Computed values

According to HSE06@PBE, the (11-20) surface of ordered Hg0.5Zn0.5S (space group P3m1, No. 156) (7.9-Å-thick slab) has an ionization potential of 6.59 eV.
According to LDA, the (100) surface of TaSiAs (space group P4/nmm, No. 129) (8.7-Å-thick slab) has a work function of 4.83 eV.
At the PBE level, the (001) surface of C49 TiSi2 (space group Cmcm) (12.5 Å film) shows a mean distance to the nearest neighbour of 2.486 Å, a distance between the film's outermost nuclei of 10.98 Å and a shortest distance between two atoms of 2.375 Å.
At the PBEsol level, InGa2Sb3 (space group Imm2) shows a lowest optical phonon at the zone centre (negative if imaginary) of 42.77 cm⁻¹.
According to LDA, the (110) surface of D03 TaW3 (6.7-Å-thick slab) has a mean distance to the nearest neighbour of 2.682 Å, a distance between the film's outermost nuclei of 4.504 Å and a shortest distance between two atoms of 2.663 Å.
According to PBE, the (100) surface of tetragonal ZrOS (9.0-Å-thick slab) has an electron affinity of 4.34 eV.
At the LDA level, a sheet of ordered Hf0.5Zr0.5Se1.5Te0.5 (space group Pm, No. 6) (2-layer-thick film) (remark: doubtful) shows a density of states within about 0.2 eV of the Fermi level of 0.135 states/eV per atom.
According to PET-OMat-S (machine-learned potential), a Mn_Ni center in fluorite-type NiSi2 (1/8 substitution) has a substitution energy of -0.03 eV.